First-principles data

## Ru$_4$Zr$_2$ScEr(112) surface (P4/mmm)
DFT-r2SCAN results
surface formation energy: 2.19 J m-2

## K2NiO3 (Cmcm), (101) surface, no spin
r2SCAN+U results
surface formation energy: 0.90 J m-2

## Ti$_3$O$_4$F(111) surface (Cmcm)
DFT-PBEsol results
surface formation energy: 0.59 J m-2

## YPdSi2 (Cmcm), (151) surface
r2SCAN+rVV10 results
surface formation energy: 1.52 J m-2

## CdTeSe(100) surface (P2$_1$3)
r2SCAN+rVV10 results
surface formation energy: 0.36 J m-2

## ZrTe(10-10) surface (P-6m2)
r2SCAN+rVV10 results
surface formation energy: 1.50 J m-2

## RhYSi$_2$(101) surface (Cmcm)
r2SCAN+rVV10 results
surface formation energy: 1.67 J m-2

## GaMn$_3$Ba$_2$GeAs$_3$(001) surface (P1)
DFT-r2SCAN results
surface formation energy: 0.59 J m-2

## SnTlRbTeS$_2$(100) surface (Pnma)
r2SCAN+rVV10 results
remark: perhaps lowered by a distortion
surface formation energy: 0.25 J m-2

## HgBe4Te5 (I-4m2), (100) surface
r2SCAN+rVV10 results
surface formation energy: 0.46 J m-2

## Zn$_2$TeS(320) surface (Pna2$_1$)
DFT-r2SCAN results
surface formation energy: 0.34 J m-2

## orthorhombic LaScO3 (Pnma), (101) surface
DFT-r2SCAN results
surface formation energy: 1.42 J m-2